First-principles data

According to RPBE//rev-vdW-DF2, adsorbed CH$_{3}$C(CH$_{2}$)N on Co(0001) (remark: the same calculation in rev-vdW-DF2 missed its lab check) has a formation energy referenced to gas-phase CH$_{4}$, NH$_{3}$ and H$_{2}$ of 3.85 eV. According to RPBE//rev-vdW-DF2, CH adsorbed on Al/Sc-terminated Al3Sc(111) precovered with 14.6 N per nm² (1.16 nm² cell) (remark: the same calculation in rev-vdW-DF2 missed its lab check on clean surfaces; the surface itself rearranges; the layer rearranges into a lower form than its reference; the layer has a lower arrangement that the search missed; may include a further rebuilding of the surface) has a formation energy (reference species: CH$_{4}$(g), H$_{2}$(g)) of 0.94 eV and an adsorption energy penalty vs. the clean surface (positive = weaker binding) of -0.80 eV. According to r2SCAN+rVV10//rev-vdW-DF2, BN adsorbed on Si-terminated MnP-type RhSi(011) (axes b < a < c) (remark: the same calculation in rev-vdW-DF2 missed its lab check) has a formation energy referenced to gas-phase BH$_{3}$, NH$_{3}$ and H$_{2}$ of -0.27 eV. At the rev-vdW-DF2 level, Ti(CH$_{3}$)$_{2}$ adsorbed on C54-TiSi$_{2}$(111) with Si termination (remark: this method missed its lab check) shows a formation energy referenced to solid Ti and gas-phase CH$_{4}$ and H$_{2}$ of 0.57 eV. According to RPBE//rev-vdW-DF2, Hf(HN(CH3)2)N adsorbed on Hf/N-terminated HfN(100) (remark: the same calculation in rev-vdW-DF2 missed its lab check; the program warned about an electronic state) has a formation energy w.r.t. Hf(s) + CH$_{4}$(g) + NH$_{3}$(g) + H$_{2}$(g) of 2.14 eV. According to optB88-vdW//rev-vdW-DF2, Ti(C$_{6}$H$_{6}$)(NH$_{3}$)/TiN(100) with mixed N/Ti termination (remark: the same calculation in rev-vdW-DF2 missed its lab check) has a formation energy w.r.t. Ti(s) + CH$_{4}$(g) + NH$_{3}$(g) + H$_{2}$(g) of 5.03 eV. According to rev-vdW-DF2, atomic H adsorbed on Rh(111) precovered with 6.0 N per nm² (1.01 nm² cell) (remark: this method missed its lab check on clean surfaces; the layer rearranges into a lower form than its reference) has an E$_{form}$ (ref. H$_{2}$(g)) of -0.33 eV and an adsorption energy penalty vs. the clean surface (positive = weaker binding) of 0.19 eV. At the HISS level, interstitial O in a non-crystalline In-Ga-Zn mixed oxide (In:Ga:Zn = 1:3:6 by moles of metal) (at a site where it rests at charge 0 as a peroxide ion, with O bonded to Zn at 2.04 Å, In at 2.27 Å, Zn at 2.34 Å, and O bonded to Zn at 1.99 Å, Zn at 2.12 Å, Fermi level at the conduction band minimum, against ½O2) (remark: a learned potential made the glass; not checked against measurements, and a related check on crystals missed; a single hole may be bound too weakly; one site in one model) shows an E$_{form}$, charge state -1 of -0.34 eV. At the HSE06 level, interstitial hydrogen in low-density amorphous InGaZnO$_{4}$ (4.75 g/cm³) (averaged over 3 sites with the hydroxyl O coordinated by 1 In and 1 Ga, E$_{F}$ at the CBM, referenced to ½H$_{2}$) (remark: a learned potential made the glass; not checked against measurements) shows an E$_{form}$, charge state +1 of -0.55 eV. At the DD-PBE0 level, interstitial F in amorphous Ga-Zn oxide (Ga:Zn = 1:5) (at a site where it rests at charge -1 as a fluoride ion, with F bonded to Zn at 1.93 Å, Zn at 1.99 Å, Fermi level at the conduction band minimum, against ½F2) (remark: a learned potential made the glass; not checked against measurements; one site in one model) shows an E$_{form}$, charge state -1 of -3.94 eV. According to HSE06 (relaxed in HSE06), interstitial O in amorphous In-Ga-Zn oxide (In:Ga:Zn = 3:1:1) (at a site where it rests at charge 0 as a peroxide ion, with O bonded to In at 2.19 Å, In at 2.25 Å, and O bonded to Zn at 2.05 Å, In at 2.23 Å, Fermi level at the conduction band minimum, against ½O2) (remark: a learned potential made the glass; not checked against measurements, and a related check on crystals missed; one site in one model; includes a lasting rearrangement of the glass) has an E$_{form}$, charge state -2 of -0.40 eV. According to r2SCAN+rVV10//rev-vdW-DF2, atomic N adsorbed on Sc/Si-terminated ScSi(010) (axes c < a < b) (remark: the same calculation in rev-vdW-DF2 missed its lab check) has a formation energy (reference species: NH$_{3}$(g), H$_{2}$(g)) of 0.12 eV. At the HISS level, interstitial H near the interface of amorphous Al2O3 on amorphous InGaZn4O7 (1.7 Å into the amorphous InGaZn4O7 from interface 2, bonded to 1 O at charge +1, bonded to 2 Zn at charge -1, Fermi level at the VBM of amorphous InGaZn4O7, against H2 molecules) (remark: one site in one model; its depth differs with its charge; not checked against measurements) shows an E$_{form}$(q = +1) of -3.49 eV. At the RPBE//rev-vdW-DF2 level, adsorbed SiClF on Ni–Si-terminated NiSi(010) (lattice constants ordered b < a < c) (remark: the same calculation in rev-vdW-DF2 missed its lab check) shows a formation energy referenced to gas-phase HF, SiH$_{4}$, HCl and H$_{2}$ of -2.32 eV. At the r2SCAN+rVV10//rev-vdW-DF2 level, adsorbed Mo(CO)3 on Si-terminated tetragonal MoSi2(112) (remark: the same calculation in rev-vdW-DF2 missed its lab check) shows a formation energy w.r.t. Mo(s) + CH$_{4}$(g) + H$_{2}$O(g) + H$_{2}$(g) of 4.42 eV. According to r2SCAN+rVV10//rev-vdW-DF2, Ir(cyclo[CCHCHCHCH])(cod) adsorbed on Ir(211) (cod: 1,5-cyclooctadiene) (remark: the same calculation in rev-vdW-DF2 missed its lab check; some starts fell apart, so it may be short-lived) has a formation energy referenced to solid Ir and gas-phase CH$_{4}$ and H$_{2}$ of 10.70 eV. According to RPBE//rev-vdW-DF2, adsorbed cyclo-CCHCHCHCHCH on the (111) surface of copper (remark: the same calculation in rev-vdW-DF2 missed its lab check) has a formation energy (reference species: CH$_{4}$(g), H$_{2}$(g)) of 8.62 eV. At the HSE06 level, Cl interstitial in an amorphous In-Ga mixed oxide (In:Ga = 1:1 by moles of metal) (at a site where it relaxes in charge state -1 to a chloride ion with one Cl–Ga bond of 2.52 Å and two Cl–In bonds of 2.70 and 2.80 Å, Fermi level at the CBM, relative to ½Cl$_{2}$) (remark: a learned potential made the glass; not checked against measurements; one site in one model) shows an E$_{form}$, charge state -1 of 0.54 eV. At the rev-vdW-DF2 level, adsorbed SiN(CH$_{3}$)$_{2}$ on W(110) (remark: this method missed its lab check) shows a formation energy referenced to gas-phase CH$_{4}$, NH$_{3}$, SiH$_{4}$ and H$_{2}$ of -0.46 eV. According to HISS, a-Al$_{2}$O$_{3}$/a-InGaZnO$_{4}$ interface with a nearby oxygen vacancy (mixed In/Zn coordination (2 In, 2 Zn), 6.4 Å inside a-InGaZnO$_{4}$ from interface 1, E$_{F}$ at the top of the a-InGaZnO$_{4}$ valence band, μ set by molecular O$_{2}$) (remark: one site in one model; not checked against measurements) has an E$_{form}$(q = +1) of 0.63 eV and an E$_{form}$(q = 0) of 3.50 eV. According to HISS, H_i near the Al$_{2}$O$_{3}$/GaN(0001) interface (5.1 Å into the amorphous Al2O3 from interface 1, the Ga face, (0001), of GaN against Al2O3, bonded to 1 O at charge +1, bonded to 1 Al at charge -1, Fermi level at the VBM of GaN, against H2 molecules) (remark: one site in one model; not checked against measurements) has an E$_{form}$(q = -1) of 3.86 eV. At the r2SCAN+rVV10//rev-vdW-DF2 level, adsorbed BCl on Ni(111) (remark: the same calculation in rev-vdW-DF2 missed its lab check) shows a formation energy referenced to gas-phase BH$_{3}$, HCl and H$_{2}$ of -2.37 eV. According to r2SCAN+rVV10//rev-vdW-DF2, O-precovered Mo(110) (6.2 O per nm²) with adsorbed CHC (1.12 nm² surface supercell) (remark: the same calculation in rev-vdW-DF2 missed its lab check on clean surfaces) has a formation energy (reference species: CH$_{4}$(g), H$_{2}$(g)) of 1.89 eV and an adsorption energy penalty vs. the clean surface (positive = weaker binding) of 0.71 eV. According to HSE06, N on O's site in amorphous In-Ga-Zn oxide (In:Ga:Zn = 2:1:3) (mean over 4 sites with 2 In + 2 Zn around the defect's anion, Fermi level at the conduction band minimum, against ½N2 and ½O2) (remark: a learned potential made the glass; not checked against measurements, and a related check on crystals missed) has an E$_{form}$, charge state -1 of 4.04 eV.